Relaxed structures from a DFT study of the etch step (*Ge)SiBr3 + HF(g) + H2O(g) → *GeH + H2O(g) + SiBr3F(g) (HF breaking the last Si-Ge back bond, with H2O as the proton's relay) on Ge(111), with one H on each top Ge atom

They can include metastable forms, forms that only their symmetry keeps from distorting, and reference structures, such as a clean host or a free molecule. Many lattices were held, and may come from another functional. Learned potentials proposed many of the starting structures, and made any amorphous part.

A slab (3 Br, 1 F, 54 Ge, 20 H, 1 O and 1 Si atoms), relaxed in r2SCAN+rVV10 with the first 27 atoms held:
80
Lattice="11.9997 0 0 -5.9999 10.3921 0 0 0 30" pbc="T T F"
H 0 0 6
H 4 0 6
H 8 0 6
H -2 3.464 6
H 2 3.464 6
H 6 3.464 6
H -4 6.928 6
H 0 6.928 6
H 4 6.928 6
Ge 0 0 7.541
Ge 4 0 7.541
Ge 8 0 7.541
Ge -2 3.464 7.541
Ge 2 3.464 7.541
Ge 6 3.464 7.541
Ge -4 6.928 7.541
Ge 0 6.928 7.541
Ge 4 6.928 7.541
Ge 0 2.309 8.358
Ge 4 2.309 8.358
Ge 8 2.309 8.358
Ge -2 5.773 8.358
Ge 2 5.773 8.358
Ge 6 5.773 8.358
Ge -4 9.237 8.358
Ge 0 9.237 8.358
Ge 4 9.237 8.358
Ge -0.005 2.296 10.789
Ge 4.015 2.317 10.782
Ge 8.004 2.308 10.798
Ge -2.009 5.769 10.793
Ge 2.006 5.777 10.801
Ge 5.997 5.78 10.808
Ge -4.015 9.217 10.791
Ge 0.011 9.231 10.799
Ge 4.002 9.234 10.81
Ge 2.019 1.145 11.544
Ge 6.005 1.149 11.603
Ge 9.998 1.149 11.637
Ge 0 4.612 11.582
Ge 4.001 4.618 11.629
Ge 7.994 4.616 11.628
Ge -1.999 8.081 11.592
Ge 2.01 8.078 11.653
Ge 5.99 8.079 11.679
Ge 2.023 1.125 13.954
Ge 6.013 1.15 14.035
Ge -0.015 4.594 14.017
Ge -2.031 8.088 14.027
Ge 10.007 1.14 14.088
Ge 4.014 4.649 14.08
Ge 7.983 4.62 14.076
Ge 2.038 8.084 14.117
Ge 5.986 8.095 14.158
Ge 2.01 3.422 14.736
Ge 0.052 0.046 14.849
Ge 4.01 0.004 14.813
Ge 9.989 3.457 14.839
Ge -0.016 6.925 14.761
Ge 7.991 0.01 14.885
Ge 5.991 3.444 14.855
Ge -3.994 6.924 14.879
Ge 4.003 6.918 15.005
H 1.938 3.27 16.301
H -0.118 6.899 16.337
H 3.969 0.002 16.362
H 7.928 0.058 16.426
H 0.232 0.235 16.367
H 5.997 3.41 16.4
H -1.958 3.486 16.392
H -3.896 6.922 16.422
H 0.124 5.466 17.047
H 1.199 4.297 17.206
F 3.227 5.186 17.244
Si 3.915 6.704 17.42
O 0.563 4.876 17.718
Br 4.44 9.016 17.679
H 1.15 5.558 18.275
Br 5.765 5.939 18.425
Br 2.119 7.096 18.968

A slab (3 Br, 1 F, 54 Ge, 20 H, 1 O and 1 Si atoms), relaxed in r2SCAN+rVV10 with the first 27 atoms held:
80
Lattice="11.9997 0 0 -5.9999 10.3921 0 0 0 30" pbc="T T F"
H 0 0 6
H 4 0 6
H 8 0 6
H -2 3.464 6
H 2 3.464 6
H 6 3.464 6
H -4 6.928 6
H 0 6.928 6
H 4 6.928 6
Ge 0 0 7.541
Ge 4 0 7.541
Ge 8 0 7.541
Ge -2 3.464 7.541
Ge 2 3.464 7.541
Ge 6 3.464 7.541
Ge -4 6.928 7.541
Ge 0 6.928 7.541
Ge 4 6.928 7.541
Ge 0 2.309 8.358
Ge 4 2.309 8.358
Ge 8 2.309 8.358
Ge -2 5.773 8.358
Ge 2 5.773 8.358
Ge 6 5.773 8.358
Ge -4 9.237 8.358
Ge 0 9.237 8.358
Ge 4 9.237 8.358
Ge 0 2.309 10.796
Ge 4.002 2.313 10.796
Ge 7.999 2.31 10.794
Ge -2 5.771 10.798
Ge 2.001 5.773 10.798
Ge 5.999 5.775 10.802
Ge -3.997 9.235 10.796
Ge 0.002 9.235 10.792
Ge 4.002 9.235 10.799
Ge 6.001 1.149 11.608
Ge 2.006 1.153 11.605
Ge 9.999 1.154 11.609
Ge 0.003 4.617 11.618
Ge 4.001 4.619 11.629
Ge 8 4.617 11.62
Ge -1.994 8.081 11.613
Ge 2.001 8.082 11.618
Ge 6.005 8.084 11.626
Ge 2.012 1.146 14.044
Ge 6.005 1.143 14.049
Ge 9.998 1.154 14.049
Ge 0.002 4.62 14.063
Ge 4.017 4.626 14.083
Ge 8.003 4.613 14.067
Ge -1.985 8.074 14.054
Ge 2.009 8.077 14.059
Ge 6.01 8.082 14.072
Ge 0.005 0.011 14.827
Ge 6.01 3.442 14.849
Ge -1.994 3.458 14.846
Ge 2.008 3.454 14.825
Ge -3.982 6.924 14.842
Ge -1.993 10.382 14.84
Ge 2.006 10.385 14.845
Ge 0.012 6.925 14.857
Ge 4.01 6.94 14.858
H 0.011 0.067 16.376
H 1.99 3.397 16.384
H 6.017 3.383 16.395
H -1.99 3.453 16.397
H -3.937 6.928 16.39
H 0.011 6.92 16.405
H 3.991 6.966 16.392
H -1.999 10.384 16.392
H 2.012 10.388 16.396
H 2.299 4.895 17.554
F 5.902 5.57 17.757
O 2.362 5.665 18.134
Br 6.169 8.509 18.588
H 2.998 5.404 18.809
Si 6.378 6.387 19.024
Br 8.448 5.852 19.443
Br 5.068 5.799 20.68

A slab (3 Br, 1 F, 54 Ge, 20 H, 1 O and 1 Si atoms), relaxed in r2SCAN+rVV10 with the first 27 atoms held:
80
Lattice="11.9997 0 0 -5.9999 10.3921 0 0 0 30" pbc="T T F"
H 0 0 6
H 4 0 6
H 8 0 6
H -2 3.464 6
H 2 3.464 6
H 6 3.464 6
H -4 6.928 6
H 0 6.928 6
H 4 6.928 6
Ge 0 0 7.541
Ge 4 0 7.541
Ge 8 0 7.541
Ge -2 3.464 7.541
Ge 2 3.464 7.541
Ge 6 3.464 7.541
Ge -4 6.928 7.541
Ge 0 6.928 7.541
Ge 4 6.928 7.541
Ge 0 2.309 8.358
Ge 4 2.309 8.358
Ge 8 2.309 8.358
Ge -2 5.773 8.358
Ge 2 5.773 8.358
Ge 6 5.773 8.358
Ge -4 9.237 8.358
Ge 0 9.237 8.358
Ge 4 9.237 8.358
Ge 0.004 2.307 10.796
Ge 3.996 2.311 10.79
Ge 8.007 2.31 10.782
Ge -1.999 5.771 10.797
Ge 1.999 5.771 10.803
Ge 6.002 5.776 10.807
Ge -4.002 9.232 10.798
Ge 0.001 9.227 10.791
Ge 4.004 9.232 10.806
Ge 2.005 1.146 11.611
Ge 6.006 1.153 11.56
Ge 10.001 1.153 11.607
Ge 0.002 4.614 11.624
Ge 4.002 4.619 11.628
Ge 8.003 4.613 11.611
Ge -2.001 8.082 11.612
Ge 2.004 8.077 11.631
Ge 6.002 8.08 11.657
Ge 2.02 1.136 14.048
Ge 5.999 1.149 13.975
Ge 10.008 1.152 14.044
Ge 8.009 4.617 14.049
Ge -2.001 8.097 14.05
Ge 0.007 4.615 14.071
Ge 4.006 4.588 14.087
Ge 1.98 8.095 14.088
Ge 6.033 8.096 14.13
Ge 4.036 0.012 14.835
Ge 7.987 0.031 14.821
Ge 1.996 3.43 14.848
Ge 6.028 3.426 14.823
Ge -1.997 3.456 14.838
Ge -0.024 6.928 14.846
Ge 4 6.921 14.844
Ge 0.01 0.034 14.868
Ge -3.96 6.909 14.87
H -0.015 0.14 16.403
H 4.153 0.076 16.368
H 7.914 0.089 16.365
H 6.045 3.327 16.366
H 1.995 3.359 16.392
H 9.997 3.449 16.389
H -3.88 6.831 16.405
H -0.084 6.958 16.39
Si 3.944 6.883 17.236
F -3.852 9.312 17.156
H -4.219 9.087 18.022
Br 5.72 5.821 18.106
Br 2.173 5.867 18.098
Br 3.934 8.951 18.107
H 6.953 7.744 19.292
H 6.242 9.081 19.348
O -4.872 8.693 19.373

A slab (3 Br, 1 F, 54 Ge, 20 H, 1 O and 1 Si atoms), relaxed in r2SCAN+rVV10 with the first 27 atoms held:
80
Lattice="11.9997 0 0 -5.9999 10.3921 0 0 0 30" pbc="T T F"
H 0 0 6
H 4 0 6
H 8 0 6
H -2 3.464 6
H 2 3.464 6
H 6 3.464 6
H -4 6.928 6
H 0 6.928 6
H 4 6.928 6
Ge 0 0 7.541
Ge 4 0 7.541
Ge 8 0 7.541
Ge -2 3.464 7.541
Ge 2 3.464 7.541
Ge 6 3.464 7.541
Ge -4 6.928 7.541
Ge 0 6.928 7.541
Ge 4 6.928 7.541
Ge 0 2.309 8.358
Ge 4 2.309 8.358
Ge 8 2.309 8.358
Ge -2 5.773 8.358
Ge 2 5.773 8.358
Ge 6 5.773 8.358
Ge -4 9.237 8.358
Ge 0 9.237 8.358
Ge 4 9.237 8.358
Ge 0.001 2.311 10.797
Ge 3.99 2.315 10.79
Ge 8.006 2.308 10.782
Ge -2.001 5.774 10.796
Ge 1.997 5.776 10.803
Ge 5.998 5.775 10.805
Ge -4.005 9.23 10.798
Ge 0 9.233 10.791
Ge 4.005 9.233 10.808
Ge 2 1.145 11.605
Ge 6 1.16 11.563
Ge 10.003 1.154 11.612
Ge 0 4.619 11.624
Ge 3.997 4.622 11.63
Ge 8.001 4.611 11.601
Ge -1.999 8.085 11.613
Ge 2.003 8.083 11.633
Ge 6.001 8.077 11.66
Ge 2.013 1.126 14.04
Ge 5.989 1.161 13.98
Ge 8.004 4.615 14.033
Ge 10.006 1.152 14.053
Ge 0.004 4.616 14.071
Ge 3.996 4.59 14.088
Ge -1.993 8.093 14.052
Ge 1.986 8.101 14.091
Ge 6.036 8.075 14.131
Ge 4.03 0.009 14.833
Ge 7.976 0.042 14.817
Ge 1.989 3.418 14.837
Ge 6.02 3.442 14.826
Ge 9.997 3.461 14.834
Ge 0.007 0.013 14.862
Ge -3.949 6.898 14.864
Ge -0.012 6.929 14.855
Ge 3.997 6.92 14.857
H -0.005 0.106 16.407
H 4.133 0.079 16.368
H 7.89 0.119 16.358
H 1.981 3.327 16.38
H 6.038 3.375 16.373
H 9.976 3.468 16.386
H -3.852 6.793 16.392
H -0.057 6.951 16.4
F -3.804 9.136 17.176
Si 3.962 6.895 17.25
H -4.309 9.301 17.981
Br 2.292 5.717 18.111
Br 5.844 6.125 18.142
Br 3.693 8.968 18.092
H 5.941 9.292 19.072
O -5.159 9.608 19.249
H 0.756 0.17 19.356

A slab (3 Br, 1 F, 54 Ge, 20 H, 1 O and 1 Si atoms), relaxed in r2SCAN+rVV10 with the first 27 atoms held:
80
Lattice="11.9997 0 0 -5.9999 10.3921 0 0 0 30" pbc="T T F"
H 0 0 6
H 4 0 6
H 8 0 6
H -2 3.464 6
H 2 3.464 6
H 6 3.464 6
H -4 6.928 6
H 0 6.928 6
H 4 6.928 6
Ge 0 0 7.541
Ge 4 0 7.541
Ge 8 0 7.541
Ge -2 3.464 7.541
Ge 2 3.464 7.541
Ge 6 3.464 7.541
Ge -4 6.928 7.541
Ge 0 6.928 7.541
Ge 4 6.928 7.541
Ge 0 2.309 8.358
Ge 4 2.309 8.358
Ge 8 2.309 8.358
Ge -2 5.773 8.358
Ge 2 5.773 8.358
Ge 6 5.773 8.358
Ge -4 9.237 8.358
Ge 0 9.237 8.358
Ge 4 9.237 8.358
Ge -0.003 2.311 10.785
Ge 4.002 2.314 10.791
Ge 7.999 2.308 10.795
Ge -1.999 5.773 10.794
Ge 2.002 5.778 10.805
Ge 6.001 5.773 10.805
Ge -4.003 9.235 10.791
Ge 0.009 9.235 10.794
Ge 3.998 9.235 10.805
Ge 2 1.155 11.577
Ge 5.998 1.151 11.602
Ge 10.005 1.155 11.611
Ge 0.003 4.614 11.605
Ge 4.001 4.621 11.635
Ge 8.003 4.616 11.621
Ge -1.996 8.087 11.593
Ge 5.999 8.08 11.637
Ge 2.004 8.083 11.653
Ge 2.009 1.146 14
Ge 5.994 1.148 14.035
Ge 10.002 1.155 14.049
Ge 0.004 4.617 14.041
Ge -1.995 8.092 14.024
Ge 3.998 4.598 14.094
Ge 8.004 4.616 14.068
Ge 1.977 8.106 14.118
Ge 6.013 8.09 14.097
Ge 0.018 0.024 14.832
Ge 3.994 0.002 14.824
Ge 1.984 3.43 14.831
Ge 6.013 3.44 14.847
Ge -1.988 3.461 14.838
Ge -3.968 6.93 14.841
Ge -0.027 6.914 14.836
Ge 7.996 0.042 14.861
Ge 3.994 6.927 14.864
H 3.941 0.024 16.368
H 0.087 0.081 16.376
H 8.006 0.146 16.394
H 1.968 3.348 16.376
H 6.027 3.364 16.391
H -1.973 3.46 16.389
H -0.113 6.842 16.369
H -3.889 6.958 16.388
Si 3.991 6.938 17.258
F 0.149 9.261 17.404
H -0.29 8.582 17.908
Br 2.201 5.9 18.097
Br 5.766 5.899 18.116
Br 3.982 8.99 18.106
O -1.015 7.439 18.799
H -1.874 7.685 19.158
H -0.469 7.189 19.552

A slab (3 Br, 1 F, 54 Ge, 20 H, 1 O and 1 Si atoms), relaxed in r2SCAN+rVV10 with the first 27 atoms held:
80
Lattice="11.9997 0 0 -5.9999 10.3921 0 0 0 30" pbc="T T F"
H 0 0 6
H 4 0 6
H 8 0 6
H -2 3.464 6
H 2 3.464 6
H 6 3.464 6
H -4 6.928 6
H 0 6.928 6
H 4 6.928 6
Ge 0 0 7.541
Ge 4 0 7.541
Ge 8 0 7.541
Ge -2 3.464 7.541
Ge 2 3.464 7.541
Ge 6 3.464 7.541
Ge -4 6.928 7.541
Ge 0 6.928 7.541
Ge 4 6.928 7.541
Ge 0 2.309 8.358
Ge 4 2.309 8.358
Ge 8 2.309 8.358
Ge -2 5.773 8.358
Ge 2 5.773 8.358
Ge 6 5.773 8.358
Ge -4 9.237 8.358
Ge 0 9.237 8.358
Ge 4 9.237 8.358
Ge 0.003 2.306 10.798
Ge 3.994 2.311 10.793
Ge 8.006 2.311 10.792
Ge -2 5.772 10.79
Ge 2 5.773 10.803
Ge 6 5.774 10.802
Ge -4.004 9.24 10.793
Ge 0.006 9.233 10.788
Ge 4.001 9.236 10.804
Ge 2.004 1.15 11.621
Ge 6.001 1.153 11.574
Ge 10.003 1.153 11.622
Ge -0.001 4.617 11.613
Ge 4.003 4.619 11.631
Ge 8.002 4.619 11.618
Ge -1.999 8.084 11.585
Ge 2.005 8.079 11.634
Ge 6 8.08 11.634
Ge 5.997 1.136 13.995
Ge -1.993 8.089 14.01
Ge 2.011 1.142 14.063
Ge 10.012 1.143 14.068
Ge 0.002 4.615 14.053
Ge 3.999 4.597 14.088
Ge 8.015 4.618 14.064
Ge 1.987 8.088 14.093
Ge 6.022 8.093 14.091
Ge 7.988 0.021 14.838
Ge 1.987 3.445 14.84
Ge 6.022 3.427 14.81
Ge -1.99 3.454 14.846
Ge -3.963 6.931 14.84
Ge -0.023 6.924 14.838
Ge -1.982 10.383 14.829
Ge 0.019 0.011 14.874
Ge 4.007 6.923 14.857
H 0.041 0.033 16.41
H 7.901 0.08 16.382
H 6.057 3.328 16.363
H 1.951 3.429 16.378
H -1.988 3.461 16.395
H -3.878 6.961 16.383
H -0.09 6.953 16.382
H -1.908 10.355 16.372
Si 4.02 6.924 17.25
F 2.041 1.118 17.597
H 4.711 2.718 17.727
H 2.769 1.681 17.865
Br 2.254 5.855 18.117
Br 5.805 5.876 18.071
Br 4.001 8.963 18.108
O 3.942 2.666 18.31
H 3.621 3.577 18.371
